Computed values

DFT (LDA) run on NaMnCl3 (R-3), (0001) surface, 12.3 Å film finished: E_vac − E_CBM = 4.67 eV
WC run on CsAlSe2 (C2/c), (001) surface plane, 16.6 Å film finished: E_vac − E_CBM = 2.48 eV
DFT-HSE06 run on CdHg2Zn2Se5 (Imm2), (100) surface plane, 8.3 Å film finished: E_vac − E_CBM = 4.24 eV
MS-PBEl run on GaAl3BAs5 (R3m), (11-20) surface, 5.8 Å film finished: E_vac − E_CBM = 4.67 eV
DFT-r2SCAN run on stannite-type Cu2HgGeTe4, (100) surface plane, 12.3 Å film finished: E_vac − E_CBM = 4.70 eV
DFT-PBEsol run on FrGaP (Immm), (100) surface plane, 3.9 Å film finished: E_vac − E_CBM = 2.12 eV
DFT-HSE06 run on CuV2F12, ultrathin sheet finished: E_vac − E_CBM = 6.43 eV
optB86b-vdW run on GaAl2As3 (Pmn21), (100) surface, 4.0 Å film finished: E_vac − E_CBM = 3.79 eV
r²SCAN+D3(BJ) run on CaY2As2 (P4/mbm), (100) surface plane, 7.8 Å film finished: E_vac − E_CBM = 3.31 eV
DFT (LDA) run on BiSb2GaTe6 (P1), ultrathin sheet, 2 layers finished: E_vac − E_CBM = 4.84 eV
HSE12 run on HfZrSn2S8 (I-4m2), (100) surface plane, 12.5 Å film finished: E_vac − E_CBM = 5.07 eV
optB88-vdW run on Sr2ZnPAs (Cmc21), (110) surface plane, 4.1 Å film finished: E_vac − E_CBM = 2.46 eV
DFT-HSE06 run on CdGeO3 perovskite (Pnma), (001) surface, 10.5 Å film finished: E_vac − E_CBM = 4.85 eV
LAK run on MgTe (Pmmn), (010) surface plane, 14.0 Å film finished: E_vac − E_CBM = 2.90 eV
HSEsol run on CsK2Sb (Fm-3m), (110) surface plane, 6.0 Å film finished: E_vac − E_CBM = 1.56 eV; vs experiment: CsK2Sb (cubic, Fm-3m): electron affinity = 1.1 eV (p-type photocathode)
r²SCAN+rVV10 run on Mg2Sn2GeO8 (C2/m), (100) surface plane, 10.0 Å film finished: E_vac − E_CBM = 3.36 eV